LiNbOsAl (F-43m) by r2SCAN → electrons per atom (filled shells, Nb 4d) 4.3, band centre from the Fermi level (filled shells, Nb 4d) -2.12 eV, electrons per atom (filled shells, Os 5d) 7.1, band centre from the Fermi level (filled shells, Os 5d) -2.45 eV, electrons per atom (filled shells, Al 3p) 2.4, band centre from the Fermi level (filled shells, Al 3p) -2.72 eV
ordered Rb0.8K0.2H (#71) by r2SCAN+rVV10 → electrons per atom (filled shells, Rb 4p) 6.0, band centre from the valence band top (filled shells, Rb 4p) -10.45 eV, electrons per atom (filled shells, K 3p) 6.0, band centre from the valence band top (filled shells, K 3p) -13.19 eV, electrons per atom (filled shells, H 1s) 1.6, band centre from the valence band top (filled shells, H 1s) -0.48 eV
Ni6ZnB2 (#71) by r2SCAN → electrons per atom (filled shells, Ni 3d) 8.9, band centre from the Fermi level (filled shells, Ni 3d) -2.12 eV, electrons per atom (filled shells, Zn 3d) 9.9, band centre from the Fermi level (filled shells, Zn 3d) -7.56 eV, electrons per atom (filled shells, B 2p) 2.8, band centre from the Fermi level (filled shells, B 2p) -5.34 eV
Hf2O(AsO4)2 (#12) by r2SCAN → electrons per atom (filled shells, O 2p) 5.0, band centre from the valence band top (filled shells, O 2p) -2.23 eV
Na3Sc3TeS8 (R-3m) by r2SCAN → electrons per atom (filled shells, Sc 3d) 1.6, electrons per atom (filled shells, Te 5s) 1.9, band centre from the valence band top (filled shells, Te 5s) -11.03 eV, electrons per atom (filled shells, Te 5p) 2.9, electrons per atom (filled shells, S 3p) 4.9, band centre from the valence band top (filled shells, S 3p) -2.36 eV
FePO4 (#2) by r2SCAN+U → electrons per atom (filled shells, Fe 3d) 5.6, band centre from the valence band top (filled shells, Fe 3d) -5.45 eV, electrons per atom (filled shells, P 3p) 1.0, band centre from the valence band top (filled shells, P 3p) -5.02 eV, electrons per atom (filled shells, O 2p) 5.1, band centre from the valence band top (filled shells, O 2p) -2.80 eV
SrTcMnP2 (#119) by r2SCAN → electrons per atom (filled shells, Tc 4d) 6.4, band centre from the Fermi level (filled shells, Tc 4d) -2.84 eV, electrons per atom (filled shells, Mn 3d) 5.8, band centre from the Fermi level (filled shells, Mn 3d) -3.01 eV, electrons per atom (filled shells, P 3p) 4.0, band centre from the Fermi level (filled shells, P 3p) -4.21 eV
FeTiAsO6 (P-31c) by r2SCAN+U → electrons per atom (filled shells, Fe 3d) 5.6, band centre from the valence band top (filled shells, Fe 3d) -6.05 eV, electrons per atom (filled shells, Ti 3d) 1.8, band centre from the valence band top (filled shells, Ti 3d) -3.23 eV, electrons per atom (filled shells, As 4s) 0.6, band centre from the valence band top (filled shells, As 4s) -9.40 eV
C19H31ClN2O (#1) by r2SCAN+rVV10 → electrons per atom (filled shells, N 2p) 3.5, band centre from the valence band top (filled shells, N 2p) -5.78 eV, electrons per atom (filled shells, Cl 3p) 5.7, band centre from the valence band top (filled shells, Cl 3p) -0.48 eV
La4Y5 (#139) by r2SCAN → electrons per atom (filled shells, La 5d) 2.5, band centre from the Fermi level (filled shells, La 5d) -0.95 eV, electrons per atom (filled shells, La 4f) 0.1, band centre from the Fermi level (filled shells, La 4f) -0.57 eV, electrons per atom (filled shells, Y 4d) 1.9, band centre from the Fermi level (filled shells, Y 4d) -0.86 eV
Au4Zn (#87) by r2SCAN → electrons per atom (filled shells, Au 5d) 9.8, band centre from the Fermi level (filled shells, Au 5d) -4.57 eV, electrons per atom (filled shells, Zn 3d) 10, band centre from the Fermi level (filled shells, Zn 3d) -7.77 eV
TiIrO4 (#7) by r2SCAN → electrons per atom (filled shells, Ti 3d) 1.9, band centre from the valence band top (filled shells, Ti 3d) -4.79 eV, electrons per atom (filled shells, Ir 5d) 6.7, band centre from the valence band top (filled shells, Ir 5d) -3.59 eV, electrons per atom (filled shells, O 2p) 4.9, band centre from the valence band top (filled shells, O 2p) -4.59 eV
Fe2NiP (#82) by r2SCAN → electrons per atom (filled shells, Fe 3d) 6.8, band centre from the Fermi level (filled shells, Fe 3d) -2.77 eV, electrons per atom (filled shells, Ni 3d) 8.9, band centre from the Fermi level (filled shells, Ni 3d) -2.55 eV, electrons per atom (filled shells, P 3p) 3.9, band centre from the Fermi level (filled shells, P 3p) -5.87 eV
CsZnGaBr4 (P21/m) by r2SCAN+rVV10 → electrons per atom (filled shells, Ga 4p) 0.9, electrons per atom (filled shells, Br 4p) 5.6, band centre from the valence band top (filled shells, Br 4p) -2.14 eV
CuV2Te4 (#227) by r2SCAN+rVV10 → electrons per atom (filled shells, Cu 3d) 9.8, band centre from the Fermi level (filled shells, Cu 3d) -2.61 eV, electrons per atom (filled shells, V 3d) 3.8, band centre from the Fermi level (filled shells, V 3d) -1.36 eV, electrons per atom (filled shells, Te 5s) 1.8, band centre from the Fermi level (filled shells, Te 5s) -11.14 eV
Ti3MoIn2 (#65) by r2SCAN → electrons per atom (filled shells, Ti 3d) 2.9, band centre from the Fermi level (filled shells, Ti 3d) -1.63 eV, electrons per atom (filled shells, Mo 4d) 5.5, band centre from the Fermi level (filled shells, Mo 4d) -1.98 eV, electrons per atom (filled shells, In 5s) 1.1, band centre from the Fermi level (filled shells, In 5s) -6.45 eV
BaAg4As3 (#123) by r2SCAN → electrons per atom (filled shells, As 4p) 4.1, band centre from the Fermi level (filled shells, As 4p) -3.20 eV
Ni2BiS (#51) by r2SCAN+rVV10 → electrons per atom (filled shells, Ni 3d) 8.9, band centre from the Fermi level (filled shells, Ni 3d) -2.21 eV, electrons per atom (filled shells, Bi 6s) 1.9, band centre from the Fermi level (filled shells, Bi 6s) -11.35 eV, electrons per atom (filled shells, Bi 6p) 3.1, band centre from the Fermi level (filled shells, Bi 6p) -3.61 eV
MgIr2O6 (#150) by r2SCAN → electrons per atom (filled shells, Ir 5d) 6.4, band centre from the Fermi level (filled shells, Ir 5d) -4.32 eV, electrons per atom (filled shells, O 2p) 4.9, band centre from the Fermi level (filled shells, O 2p) -4.38 eV
Sc2VNi9 (#123) by r2SCAN → electrons per atom (filled shells, Sc 3d) 2.1, band centre from the Fermi level (filled shells, Sc 3d) -2.55 eV, electrons per atom (filled shells, V 3d) 3.9, band centre from the Fermi level (filled shells, V 3d) -2.78 eV, electrons per atom (filled shells, Ni 3d) 8.9, band centre from the Fermi level (filled shells, Ni 3d) -1.94 eV
CaCo2B2 (I4/mmm) by r2SCAN → electrons per atom (filled shells, Co 3d) 7.9, band centre from the Fermi level (filled shells, Co 3d) -2.40 eV, electrons per atom (filled shells, B 2p) 2.7, band centre from the Fermi level (filled shells, B 2p) -3.47 eV
Sr8Pd3Pt2 (Cmmm) by r2SCAN → electrons per atom (filled shells, Pd 4d) 9.7, band centre from the Fermi level (filled shells, Pd 4d) -2.70 eV, electrons per atom (filled shells, Pt 5d) 9.6, band centre from the Fermi level (filled shells, Pt 5d) -2.83 eV
Ti6C3O2 (#12) by r2SCAN → electrons per atom (filled shells, Ti 3d) 2.7, band centre from the Fermi level (filled shells, Ti 3d) -3.20 eV, electrons per atom (filled shells, C 2p) 3.4, band centre from the Fermi level (filled shells, C 2p) -4.02 eV, electrons per atom (filled shells, O 2p) 5.0, band centre from the Fermi level (filled shells, O 2p) -7.28 eV
Ce3Sn7 (#65) by r2SCAN → electrons per atom (filled shells, Ce 5d) 2.4, band centre from the Fermi level (filled shells, Ce 5d) -2.50 eV, electrons per atom (filled shells, Ce 4f) 1.2, band centre from the Fermi level (filled shells, Ce 4f) -0.43 eV, electrons per atom (filled shells, Sn 5s) 1.4, band centre from the Fermi level (filled shells, Sn 5s) -7.06 eV